Calculated properties

Within r²SCAN, interstitial O in amorphous Ga-Zn oxide (Ga:Zn = 1:5) (at a site where it rests at charge 0 as a peroxide ion, with O bonded to Zn at 1.93 Å, Zn at 1.95 Å, and O bonded to Zn at 1.95 Å, Ga at 1.98 Å) (remark: a learned potential made the glass; not checked against measurements, and a related check on crystals missed; a single hole may be bound too weakly; one site in one model) is found to have an effective correlation energy U of -0.10 eV.

One triplet O2 molecule in hydrogenated amorphous silicon carbonitride (a-SiCN:H, 21 at.% H, Si₄₆N₃₂C₂₆H₂₈ cell) (lowest-energy site in one cell, centered 2.54 Å from the nearest atom of the pristine glass, shortest contact O–H 2.47 Å) was studied in r²SCAN on r²SCAN+rVV10 geometries (remark: not checked against measurements; the glass is a bond-switching model; the search can miss sites where the gas takes an electron or reacts; for the intact gas, which may also react with the glass), where its solution energy (from the free gas, negative if bound) equals -0.10 eV.

Within r²SCAN, platinum interstitial migration in β-gallium sesquioxide (C2/m, #12) (path: the lowest for long-range travel along one line, charge 0) (remark: not checked against measurements) is found to have a migration barrier at a hydrostatic volume change of -1.5% of 0.896 eV, a migration barrier at a hydrostatic volume change of +1.5% of 0.815 eV, a migration barrier at -2% biaxial strain in the (001) plane of 0.910 eV, a migration barrier at +2% biaxial strain in the (001) plane of 0.764 eV, a migration barrier at -1% strain under uniaxial stress along [100] of 0.866 eV and a migration barrier at +1% strain under uniaxial stress along [100] of 0.843 eV.

Within detailed balance with unit sticking on r²SCAN+rVV10//rev-vdW-DF2, Al(Me-amd)(CH₃)₂ adsorbed on Al/Co-terminated CoAl(110) (Me-amd: N,N'-dimethylacetamidinate) (remark: the same calculation in rev-vdW-DF2 missed its lab check on binding energies; a bond is so stretched that an adsorbate may be little more than its pieces; the slab's lower magnetic state isn't used) is found to have a log10 of the desorption rate constant in s⁻¹ (200 °C) of -4.4, a log10 of the desorption rate constant in s⁻¹ (300 °C) of -0.1 and a log10 of the desorption rate constant in s⁻¹ (400 °C) of 2.9.

gaseous GaH(OH) (name: hydrido(hydroxo)gallium) was studied in ωB97X-D3(BJ), where its Hirshfeld charge on the Ga atom equals 0.35 e, its Hirshfeld charge on the lone H on the central Ga equals -0.10 e, its Hirshfeld charge on the hydroxo ligand equals -0.25 e, its Hirshfeld spin population on the Ga atom equals 0.73, its Hirshfeld spin population on the lone H on the central Ga equals 0.16 and its Hirshfeld spin population on the hydroxo ligand equals 0.11.

A substitutional gallium dopant in c-elemental silicon (lowest-energy configuration for each charge state) was studied in r²SCAN, where its isotropic principal value of the elastic dipole (positive if it expands the crystal) (charge -1, Fermi level at the valence band top) equals 1.6 eV.

An O atom (bonded to 4 In; 3.92 Å from the defect) at interstitial H (charge -1; as H on metal; nearest metals In at 1.8 Å, In at 2.0 Å, In at 2.5 Å, In at 3.3 Å and In at 3.7 Å) in amorphous In2O3 was studied in r²SCAN (remark: such values missed their lab check; a learned potential made the glass; usually not the lowest form at this charge), where its quadrupole coupling C_Q of ¹⁷O equals -2.64 MHz and its field-gradient asymmetry η equals 0.65.

the SiH₂(a) → SiH(a) + H(a) step on the C49-TiSi₂(021) slab terminated by Si (bulk cell with a < c < b) was studied in RPBE//rev-vdW-DF2, where its activation barrier from the adsorbed reactant equals 0.17 eV.

Al(CH₂CHCH₂) on Al/Rh-terminated RhAl(110) was studied in rev-vdW-DF2, where its net Bader charge on the adsorbate equals 1.03 e, its work function change on adsorption (one adsorbate per 1.01 nm²) equals -0.49 eV and its highest harmonic wavenumber of the adsorbate equals 3129 cm-1.

Within rev-vdW-DF2, MoOCl₄(ads) → MoOCl₃(ads) + Cl(ads) on Mo(110) at an O precoverage of 6.2 nm⁻² (1.12 nm² of surface per periodic cell) (remark: this method missed its lab check on clean surfaces' barriers; no saddle, as the path falls straight to the products) is found to have an energy of the proposed path's top relative to the gas-phase reactant of -4.87 eV.

Within rev-vdW-DF2, the MoO₂ adsorbate on a tetragonal MoSi₂(112) slab with Si termination and a pre-existing Si adlayer of 16.9 atoms/nm² (1.24 nm² of surface per periodic cell) (remark: this method missed its lab check on clean surfaces; the surface itself rearranges; the layer rearranges into a lower form than its reference; the layer has a lower arrangement that the search missed) is found to have an adsorption energy (negative if bound) of -6.25 eV and a change in adsorption energy from the clean surface (positive if weaker) of -0.18 eV.

Within HSE06, C on Si's site near the interface of nitrided SiO2 on the polar faces of 4H-SiC (5.8 Å into the 4H-SiC from interface 1, the Si face, (0001), of 4H-SiC against nitrided SiO2, at a site bonded to 4 C) (remark: one site in one model; one charge is only metastable; this method missed its lab check) is found to have a vertical level above valence band of 4H-SiC (charge -2 to -1) of 2.47 eV, a relaxation energy after the vertical transition (charge -2 to -1) of 0.86 eV and a mass-weighted displacement ΔQ between the charge states (-1/-2) of 1.5 amu^½ Å.

gaseous C3F5O (SMILES FC(F)(F)[C]1OC1(F)F) was studied in ωB97M-V//ωB97X-D3(BJ) (remark: not checked against measurements), where its adiabatic ionization energy (the cation is rearranged) equals 8.31 eV.

The band of the Si-O stretch of OH bonded to Si (mixed with the motion of the slab's own bonds; one mode per cell) at the reacting site before the step O-H* + O-SiCl3* → (O)2SiCl2* + HCl (earlier: SiCl4 binds at O-H and loses Cl as HCl) on amorphous SiO₂ with 4.1 OH/nm² (cell covering 1.5 square nanometres) was studied in rev-vdW-DF2 (remark: such values missed their lab check in r2SCAN+rVV10; one small patch, and a learned potential made the glass), where its harmonic wavenumber equals 904 cm-1.

A Ga atom (bonded to 4 O; 3.71 Å from the defect) at interstitial H (charge -1; as a hydroxyl; nearest metals In at 2.6 Å, Ga at 2.6 Å, In at 2.6 Å, Ga at 2.9 Å and Ga at 3.3 Å) in amorphous indium gallium zinc oxide with an atomic ratio of In:Ga:Zn = 1:2:1 was studied in r²SCAN (remark: not checked against measurements; a learned potential made the glass; metals trap two of the electrons, and in HSE06 such forms are almost never as stable as charge +1; includes a lasting rearrangement of the glass; without the cell's charged background, about 0.2 eV higher per unit of positive charge; with the core hole its sign may differ), where its initial-state Ga 1s binding-energy shift (relative to its element's mean in the defect-free film) equals 0.11 eV and its initial-state Ga 1s binding-energy shift (relative to the same atom without the defect) equals 0.06 eV.

Within ωB97M-V/SMD//B3LYP-D4, the second intermediate in the aqueous cleavage of the Si-N bond of SiF3-N(SiH3)2 (a cluster model of silicon nitride) by two HF (3 further explicit waters, etchant at 1 mol/L, its parts already together, associative path; at this point: adduct) is found to have a Si-N Wiberg bond order (bond to the leaving group) of 0.46, an intrinsic atomic orbital charge on the central Si of 2.05 e and an intrinsic atomic orbital charge on the leaving N of -1.11 e.